Computed values

We ran DFT-HSE06 on interstitial In near the a-Al2O3/a-InGaZn4O7 interface (host a-InGaZn4O7, depth from interface 2: 0.7 Å, bonded neighbors: 5 O at q = +3, 5 O at q = +1) (remark: one site in one model; the defect moves or rebonds away from this site; this method missed its lab check) and found that its isotropic Zn-67 hyperfine coupling of the atom with the most spin (charge state +2) is 628.2 MHz.